intermetallic SmNi3Sn2 (P6/mmm, #191)
functional: DFT (PBE)
states at Fermi level: 0.73 per eV per atom

potassium ruthenium oxide (KRu3O6) (P-1, #2)
functional: r²SCAN+rVV10
states at Fermi level: 0.115 per eV per atom

intermetallic Hf2Ni2Sn (Pmn2_1, #31)
functional: r2SCAN meta-GGA
states at Fermi level: 0.276 per eV per atom

intermetallic Li3Pt2Au7 (P4/mmm, #123)
functional: r2SCAN meta-GGA
states at Fermi level: 0.28 per eV per atom

LaAu2InSi (I4mm)
functional: r2SCAN meta-GGA
states at Fermi level: 0.36 per eV per atom

potassium palladium bromide (K2PdBr5) (P4/mmm, #123)
functional: r²SCAN+rVV10
states at Fermi level: 0.172 per eV per atom

Fe2P-type MnFeP
functional: r2SCAN meta-GGA
states at Fermi level: 0.262 per eV per atom